Simulation summary

ScRhZn [Cmcm] was studied in r2SCAN meta-GGA, where its volume-normalised absorption cross-section of a small spherical particle in water over 400–700 nm equals 17 μm²/μm³ and its volume-normalised absorption cross-section of a small spherical particle in water over 700–1350 nm equals 6.6 μm²/μm³. Within r2SCAN meta-GGA, CaCu2Ga3 [P6/mmm] is found to have a volume-normalised absorption cross-section of a small spherical particle in water over 400–700 nm of 17 μm²/μm³ and a volume-normalised absorption cross-section of a small spherical particle in water over 700–1350 nm of 3.7 μm²/μm³.